DFT results

When an O atom (bonded to 3 In; to 3 In and 1 Ga without the defect; 3.33 Å from the defect) at an O vacancy holding one H (charge -1; as H on metal; the missing O was bonded to 2 In and 1 Ga; nearest metals In at 1.9 Å, In at 2.0 Å, Ga at 2.8 Å, In at 3.4 Å and In at 3.4 Å) in amorphous indium gallium oxide with an atomic In:Ga ratio of 2:1 is calculated with r2SCAN (remark: such values missed their lab check; a learned potential made the glass; it may ionize in a larger cell; metals trap two of the electrons, and in HSE06 such forms are almost never as stable as charge +1; includes a lasting rearrangement of the glass), the ¹⁷O quadrupole coupling C_Q (eQV_zz/h) is 4.96 MHz and the electric field gradient asymmetry parameter is 0.81. When an O atom (bonded to 3 In and 1 Zn; 3.85 Å from the defect) at interstitial H (charge +1; as a hydroxyl; nearest metals Zn at 2.4 Å, Zn at 2.5 Å, Zn at 2.5 Å, In at 2.6 Å and In at 2.7 Å) in non-crystalline In–Ga–Zn oxide with [In]:[Ga]:[Zn] = 5:1:3 is calculated with LAK on r2SCAN geometries (remark: such values missed their lab check; a learned potential made the glass; the structure isn't a minimum in HSE06; includes a lasting rearrangement of the glass), the ¹⁷O quadrupole coupling C_Q (eQV_zz/h) is -2.55 MHz. When an O atom (bonded to 3 Ga; 2.87 Å from the defect) at an O vacancy (charge 0; the missing O was bonded to 3 Ga; nearest metals Ga at 1.4 Å, Ga at 1.8 Å, Ga at 2.2 Å, Ga at 3.4 Å and Ga at 3.4 Å) in amorphous indium gallium oxide with an atomic In:Ga ratio of 1:5 is calculated with LAK on r2SCAN geometries (remark: such values missed their lab check; a learned potential made the glass), the ¹⁷O quadrupole coupling C_Q (eQV_zz/h) is 5.63 MHz. We ran HSE06 on r2SCAN geometries on an O atom (bonded to 1 In and 2 Ga; 2.98 Å from the defect) at interstitial H (charge +1; as a hydroxyl; nearest metals Ga at 2.6 Å, Zn at 2.6 Å, In at 2.7 Å, In at 2.7 Å and In at 2.7 Å) in non-crystalline In–Ga–Zn oxide with [In]:[Ga]:[Zn] = 2:3:1 (remark: such values missed their lab check; a learned potential made the glass; the structure isn't a minimum in HSE06; includes a lasting rearrangement of the glass) and found that its ¹⁷O quadrupole coupling C_Q (eQV_zz/h) is 5.60 MHz. We ran LAK on r2SCAN geometries on an O atom (bonded to 2 In, 1 Ga and 1 Zn at 2.00 to 2.43 Å) in non-crystalline In–Ga–Zn oxide with [In]:[Ga]:[Zn] = 2:1:2 (defect-free, quenched sample 6) (remark: such values missed their lab check; a learned potential made the glass) and found that its ¹⁷O quadrupole coupling C_Q (eQV_zz/h) is -3.40 MHz. When an O atom (bonded to 2 In and 2 Zn; 3.38 Å from the defect) at an O vacancy (charge 0; the missing O was bonded to 2 In and 2 Zn; nearest metals Zn at 1.6 Å, In at 1.9 Å, In at 2.4 Å, Zn at 2.6 Å and Ga at 3.3 Å) in non-crystalline In–Ga–Zn oxide with [In]:[Ga]:[Zn] = 1:1:2 is calculated with LAK on r2SCAN geometries (remark: such values missed their lab check; a learned potential made the glass; the sign means little, as η is near 1), the ¹⁷O quadrupole coupling C_Q (eQV_zz/h) is -1.70 MHz. We ran HSE06 on r2SCAN geometries on an O atom (of a hydroxyl; neighbours Zn at 1.99 Å (which has 4 O), Zn at 2.04 Å (4 O), Zn at 2.07 Å (5 O); H at 0.999 Å; 1.0 Å from the defect) at interstitial H (charge +1; as a hydroxyl; nearest metals Zn at 2.3 Å, Zn at 2.4 Å, Zn at 2.6 Å, Zn at 2.7 Å and Zn at 2.8 Å) in amorphous indium zinc oxide with an atomic In:Zn ratio of 1:5 (remark: such values missed their lab check; a learned potential made the glass; includes a lasting rearrangement of the glass) and found that its ¹⁷O quadrupole coupling C_Q (eQV_zz/h) is -4.39 MHz and its electric field gradient asymmetry parameter is 0.23. We ran r2SCAN on an O atom (neighbours Ga at 1.84 Å (which has 4 O), Ga at 1.88 Å (5 O), Zn at 1.94 Å (5 O); 2.48 Å from the defect) at interstitial H (charge -1; as H on metal; nearest metals Ga at 1.7 Å, Ga at 1.8 Å, Ga at 2.7 Å, Ga at 2.9 Å and Zn at 3.2 Å) in non-crystalline In–Ga–Zn oxide with [In]:[Ga]:[Zn] = 1:4:1 (remark: such values missed their lab check; a learned potential made the glass; usually not the lowest form at this charge) and found that its ¹⁷O quadrupole coupling C_Q (eQV_zz/h) is 5.40 MHz and its electric field gradient asymmetry parameter is 0.64. We ran HSE06 on r2SCAN geometries on an O atom (bonded to 2 In and 1 Ga; 3.26 Å from the defect) at an O vacancy holding one H (charge +1; as H on metal; the missing O was bonded to 1 In and 2 Ga; nearest metals Ga at 1.9 Å, In at 2.3 Å, Ga at 2.5 Å, Ga at 2.8 Å and Ga at 3.5 Å) in amorphous indium gallium oxide with an atomic In:Ga ratio of 1:2 (remark: such values missed their lab check; a learned potential made the glass; the sign means little, as η is near 1) and found that its ¹⁷O quadrupole coupling C_Q (eQV_zz/h) is 4.43 MHz. We ran LAK on r2SCAN geometries on an O atom (bonded to 1 In and 2 Ga; 3.64 Å from the defect) at interstitial H (charge -1; as H on metal; nearest metals Ga at 1.8 Å, In at 1.9 Å, Zn at 3.0 Å, In at 3.4 Å and In at 3.4 Å) in non-crystalline In–Ga–Zn oxide with [In]:[Ga]:[Zn] = 3:1:1 (remark: such values missed their lab check; a learned potential made the glass; usually not the lowest form at this charge) and found that its ¹⁷O quadrupole coupling C_Q (eQV_zz/h) is 4.44 MHz. We ran r2SCAN on an O atom (bonded to 2 Ga and 1 Zn; 2.34 Å from the defect) at an O vacancy (charge 0; the missing O was bonded to 1 Ga and 3 Zn; nearest metals Zn at 1.4 Å, Zn at 1.8 Å, Zn at 2.1 Å, Ga at 2.2 Å and Ga at 3.5 Å) in amorphous gallium zinc oxide with an atomic Ga:Zn ratio of 1:1 (remark: such values missed their lab check; a learned potential made the glass) and found that its ¹⁷O quadrupole coupling C_Q (eQV_zz/h) is 4.73 MHz and its electric field gradient asymmetry parameter is 0.68. When an O atom (bonded to 1 Ga and 3 Zn; 3.61 Å from the defect) at an O vacancy with one H 2.9 Å away (charge -1; as H on metal; the missing O was bonded to 1 Ga and 2 Zn; the metals nearest to the vacant site are Ga at 1.5 Å, Zn at 1.7 Å, Zn at 1.8 Å, Zn at 2.7 Å and Ga at 3.3 Å) in non-crystalline In–Ga–Zn oxide with [In]:[Ga]:[Zn] = 1:3:6 is calculated with HSE06 on r2SCAN geometries (remark: such values missed their lab check; a learned potential made the glass; metals trap two of the electrons, and in HSE06 such forms are almost never as stable as charge +1; the sign means little, as η is near 1), the ¹⁷O quadrupole coupling C_Q (eQV_zz/h) is 1.38 MHz.